Simulation summary

r2SCAN meta-GGA predicts that BaZr₂N₃ (space group No. 71) has a Ba 5p orbital occupancy per atom of 5.9, an occupied Ba 5p band center relative to the Fermi level of -13.73 eV, a Zr 4d orbital occupancy per atom of 2.3, an occupied Zr 4d band center relative to the Fermi level of -4.12 eV, a N 2p orbital occupancy per atom of 4.2 and an occupied N 2p band center relative to the Fermi level of -4.10 eV.
r2SCAN meta-GGA predicts that SrNi₂GeN (space group No. 63) has a Ni 3d orbital occupancy per atom of 8.7, an occupied Ni 3d band center relative to the Fermi level of -2.41 eV, a Ge 4s orbital occupancy per atom of 1.6, an occupied Ge 4s band center relative to the Fermi level of -9.32 eV, a Ge 4p orbital occupancy per atom of 3.3 and an occupied Ge 4p band center relative to the Fermi level of -3.45 eV.
r2SCAN meta-GGA predicts that Zr₄As₃P (space group No. 166) has a P 3p orbital occupancy per atom of 3.8 and an occupied P 3p band center relative to the Fermi level of -4.30 eV.
r2SCAN meta-GGA gives NiPt (space group No. 187) a Ni 3d orbital occupancy per atom of 8.8, an occupied Ni 3d band center relative to the Fermi level of -2.00 eV, a Pt 5d orbital occupancy per atom of 9.0 and an occupied Pt 5d band center relative to the Fermi level of -3.95 eV.
r2SCAN+rVV10 predicts that LiLaIn₂Br₆ (space group No. 14) has a Br 4p orbital occupancy per atom of 5.4 and an occupied Br 4p band center relative to the valence band maximum of -2.24 eV.
r2SCAN+rVV10 predicts that SrScBi₂ (space group No. 166) has a Sc 3d orbital occupancy per atom of 1.7, an occupied Sc 3d band center relative to the Fermi level of -1.19 eV, a Bi 6s orbital occupancy per atom of 1.8, an occupied Bi 6s band center relative to the Fermi level of -10.06 eV, a Bi 6p orbital occupancy per atom of 4.2 and an occupied Bi 6p band center relative to the Fermi level of -1.44 eV.
r2SCAN+rVV10 gives C₁₀H₈I₄N₂Pd (space group No. 14) a C 2p orbital occupancy per atom of 2.8, an occupied C 2p band center relative to the valence band maximum of -5.57 eV, an I 5p orbital occupancy per atom of 5.1 and an occupied I 5p band center relative to the valence band maximum of -1.51 eV.
r2SCAN meta-GGA gives Sr₅InGa₄ (space group No. 123) an In 5s orbital occupancy per atom of 1.6, an occupied In 5s band center relative to the Fermi level of -5.16 eV, an In 5p orbital occupancy per atom of 2.6, an occupied In 5p band center relative to the Fermi level of -1.28 eV, a Ga 4s orbital occupancy per atom of 1.7 and an occupied Ga 4s band center relative to the Fermi level of -5.75 eV.